At the LDA level, neutral interstitial boron (Bᵢ) in GaIn₆Ca (P4/mmm) (32-atom cell) shows an average DOS within approximately ±0.4 eV of the Fermi level of 0.450 states/eV per atom.